{"formula": "Th3GeO8", "sg": "P4/nbm", "xc": "HSE06", "net magnetic moment μ [Bohr magnetons per atom]": 0.00}